Crystal & Space group & Case & Theory & Result \\
\hline
ScRh$_{2}$NiC & P4/mmm, #123 & - & DFT-PBEsol & electronic DOS in a window of about ±0.4 eV centered on the Fermi energy 0.612 states/eV per atom \\
ordered Hf$_{0.5}$Ti$_{0.5}$CoB$_{3}$ & Amm2 & 1 + 1 superlattice & HISS & electronic DOS in a window of about ±0.4 eV centered on the Fermi energy 0.119 states/eV per atom \\
TiPtSi$_{2}$ & Cmcm, #63 & - & r²SCAN+SOC & electronic DOS in a window of about ±0.4 eV centered on the Fermi energy 0.317 states/eV per atom \\
BaCaAu6Ga2 & P4mm & 1 + 1 superlattice & hybrid DFT (HSE06) & electronic DOS in a window of about ±0.4 eV centered on the Fermi energy 0.337 states/eV per atom \\
BaBiN3 & Pm-3m & - & r²SCAN+SOC & electronic DOS in a window of about ±0.4 eV centered on the Fermi energy 0.999 states/eV per atom \\
BaMg$_{2}$AuCd & I4mm, #107 & - & SCAN & electronic DOS in a window of about ±0.4 eV centered on the Fermi energy 0.613 states/eV per atom \\
Os$_{4}$Ga & I4/m, #87 & - & optPBE-vdW & electronic DOS in a window of about ±0.4 eV centered on the Fermi energy 1.022 states/eV per atom \\
ScTiGa & P4/nmm, #129 & - & optPBE-vdW & electronic DOS in a window of about ±0.4 eV centered on the Fermi energy 1.163 states/eV per atom; spin polarisation of the electronic states near the Fermi level -1.85 %; highest spin magnetic moment among all atomic sites 0.285 μ_B \\
W$_{2}$Rh$_{4}$CuNi & P4/mmm, #123 & 1 + 1 superlattice & LDA (VWN) & electronic DOS in a window of about ±0.4 eV centered on the Fermi energy 0.721 states/eV per atom \\
LuCuSi & P6$_{3}$/mmc, #194 & - & PBEsol+SOC & electronic DOS in a window of about ±0.4 eV centered on the Fermi energy 0.397 states/eV per atom \\
Hf4Au2AlIn & P4/mmm & 1 + 1 superlattice & SOGGA & electronic DOS in a window of about ±0.4 eV centered on the Fermi energy 0.813 states/eV per atom \\
HfZrW$_{2}$Si$_{2}$ & Fmm2, #42 & - & hybrid DFT (HSE06) & electronic DOS in a window of about ±0.4 eV centered on the Fermi energy 0.520 states/eV per atom \\